- GaLiCl<sub>4</sub>, two-dimensional (2D) nanosheet: HSE06 hybrid DFT theoretical band gap 4.8 eV
- PbSnNi<sub>2</sub>La [I4mm, No. 107]: r2SCAN meta-GGA theoretical band gap 0.0 eV
- B2SbAs [Pm]: HSE06@PBE theoretical band gap 1.3 eV
- MgPbSeTe [P3m1, No. 156]: DFT (PBE) (remark: doubtful) theoretical band gap 0.9 eV